Computed values

MS-PBEl gives a neutral Hg interstitial in CdHg3ZnS5 in Cm (30-atom cell, from the pure elements) (remark: doubtful: it includes the strain energy of another functional's geometry) an E_f of 1.73 eV.
DFT (PBEsol) gives a neutral N interstitial in Mg9In2Al in P4/mmm (pure-element reservoirs, 48-atom supercell) an E_f of -0.75 eV.
hybrid DFT (HSE06) gives a neutral O interstitial in BeLa3CrS7 in P63 (24-atom cell, from the pure elements) (remark: not the ground state) an E_f of -0.86 eV.
DFT (r2SCAN) predicts that a neutral vacant Se site in KCuSe in P63/mmc (pure-element reservoirs, 24-atom supercell) has an E_f of 4.72 eV.
DFT (LDA) predicts that a neutral Cu interstitial in CuAsSe2 in Pnma (32-atom cell, from the pure elements) (remark: doubtful: it includes the strain energy of another functional's geometry) has an E_f of 0.49 eV.
DFT (PBEsol) predicts that a neutral vacant N site (next to 1 Al, 2 Ga and 1 In) in InGa3Al2N6 in P2 (pure-element reservoirs, 24-atom supercell) (remark: doubtful: it relaxed to a cell whose proportions differ from the given one's by over 8%) has an E_f of 3.35 eV.
r2SCAN+SOC predicts that a neutral vacant Sr site (next to 12 Al, 3 Ca and 1 Sr) in ordered Sr0.75Ca0.25Al2 in Cm (pure-element reservoirs, 36-atom supercell) (remark: doubtful: it includes the strain energy of another functional's geometry) has an E_f of 1.96 eV.
MS-B86bl gives a neutral As-on-Te antisite (2-fold site) in As2Te5 in C2/m (35-atom cell, Te-rich) (remark: doubtful: it includes the strain energy of another functional's geometry) an E_f of 0.35 eV.
SOGGA11 predicts that a neutral vacant Zn site (7-fold site) in Y2PtZn5 in P21/m (pure-element reservoirs, 32-atom supercell) (remark: doubtful: it includes the strain energy of another functional's geometry) has an E_f of 1.21 eV.
hybrid DFT (HSE06) predicts that a neutral vacant Ga site in PtPdAgGa in P4mm (pure-element reservoirs, 32-atom supercell) (remark: doubtful: it includes the strain energy of another functional's geometry) has an E_f of 2.03 eV.
AM05 gives a neutral Sc-on-Ga antisite (site 2 of 3) in Sc6InGa5 in Immm (pure-element reservoirs, 24-atom supercell) (remark: doubtful: it includes the strain energy of another functional's geometry) an E_f of 0.77 eV.
DFT (r2SCAN) gives a neutral Ni-on-Hf antisite (14-fold site) in Hf6NiTe2 in P31m (pure-element reservoirs, 27-atom supercell) an E_f of 1.09 eV.
DFT (LDA) gives a neutral Al-on-Ga antisite (site 2 of 6) in Ga6AlN3P4 in R3m (42-atom cell, from the pure elements) (remark: doubtful: it includes the strain energy of another functional's geometry) an E_f of -0.31 eV.
DFT (PBEsol) predicts that a neutral vacant Cu site in Hf5Rh4Cu in P4/mmm (pure-element reservoirs, 40-atom supercell) has an E_f of 1.35 eV.
DFT (r2SCAN) gives a neutral Li interstitial in TiSiC2 in P-4m2 (pure-element reservoirs, 32-atom supercell) an E_f of 0.49 eV.
DFT (r2SCAN) predicts that a neutral Al vacancy (12-fold site) in LuFe4Al8 in I4/mmm (26-atom cell, from the pure elements) (remark: doubtful: it includes the strain energy of another functional's geometry) has an E_f of 2.60 eV.
DFT (r2SCAN) gives a neutral Co-on-Ni antisite (site 2 of 3) in CoPt3Ni2 in C2/m (36-atom cell, from the pure elements) an E_f of -0.12 eV.
DFT (PBEsol) gives a neutral vacant Cu site (site 3 of 5) in NiCu5 in Amm2 (36-atom supercell, Ni-rich conditions) an E_f of 1.21 eV.
DFT (r2SCAN) predicts that a neutral Bi-on-Co antisite in La2CoZnBi in P4/mmm (pure-element reservoirs, 30-atom supercell) has an E_f of 2.15 eV.
hybrid DFT (HSE06) predicts that a neutral N vacancy (site 2 of 2) in ScTi5N6 in C2/m (36-atom cell, from the pure elements) (remark: doubtful: it includes the strain energy of another functional's geometry) has an E_f of 2.82 eV.
optPBE-vdW gives a neutral vacant Zn site in CaLa2Zn in P4/mmm (pure-element reservoirs, 32-atom supercell) (remark: doubtful: it includes the strain energy of another functional's geometry) an E_f of 1.54 eV.
r2SCAN+D3(BJ) gives a neutral Cd-on-Te antisite (site 4 of 6) in ordered CdSe0.25Te0.75 in Pm (pure-element reservoirs, 32-atom supercell) an E_f of 3.01 eV.
DFT (PBEsol) predicts that a neutral Pt-on-Mg antisite in MgTiPt6 in P4/mmm (pure-element reservoirs, 32-atom supercell) has an E_f of 2.78 eV.
r2SCAN+D3(BJ) gives a neutral P vacancy in zinc-blende InP in F-43m (32-atom cell, In-rich) (remark: doubtful: it includes the strain energy of another functional's geometry) an E_f of 2.57 eV.
DFT (PBEsol) gives a neutral vacant Br site in Cs2MoBr6 in Fm-3m (pure-element reservoirs, 36-atom supercell) an E_f of 1.63 eV.
DFT (LDA) gives a neutral vacant Ga site (site 1 of 3) in Co6Ga5Ge in Cmmm (pure-element reservoirs, 36-atom supercell) (remark: doubtful: it includes the strain energy of another functional's geometry) an E_f of 1.74 eV.
DFT (PBEsol) gives a neutral vacant Se site in Cu2ZnSiSe2Te2 in Fmm2 (pure-element reservoirs, 32-atom supercell) an E_f of 2.61 eV.
SevenNet-0 (machine-learned potential) predicts that a neutral vacant Ga site in Mo6PtGa in Pm-3 (pure-element reservoirs, 32-atom supercell) has an E_f of 2.89 eV.
hybrid DFT (HSE06) predicts that a neutral vacant Al site (9-fold site) in Ta5Al3 in Fmmm (32-atom supercell, Al-rich conditions) (remark: doubtful: it includes the strain energy of another functional's geometry) has an E_f of 2.87 eV.
N12 gives a neutral native Ga interstitial in In2GaAlTe4 in I-42m (pure-element reservoirs, 32-atom supercell) (remark: doubtful: it includes the strain energy of another functional's geometry) an E_f of 1.13 eV.
DFT (PBEsol) predicts that a neutral O vacancy (site 1 of 9) in La5LuO9 in P3m1 (45-atom cell, from the pure elements) has an E_f of 6.47 eV.
DFT (PBEsol) gives a neutral native O interstitial in Mg3CdZn3O7 in Cm (pure-element reservoirs, 28-atom supercell) an E_f of 1.24 eV.